DFT results

compound	space group	case	method	²⁷Al CQ [MHz]	net spin within the atom's Voronoi cell [electrons]
wurtzite AlN	P63mc	Ga on Al's site next to Li on Al's site, charge +1, spin 3/2, about Cs symmetry, nucleus: Al with 4 N at 1.87 to 1.90 Å, 1.9 Å from the atom with the most spin, mean of 2 alike	r2SCAN on HSE06 geometries	3.39	-0.004
α-aluminum oxide	R-3c, no. 167	carbon-gallium pair (C_Al–Ga_Al), charge +2, spin 1/2, about C1 symmetry, nucleus: Al with 6 O at 1.83 to 1.97 Å, 1.86 Å from the atom with the most spin	DD-PBE0 on HSE06 geometries	-2.17	-0.009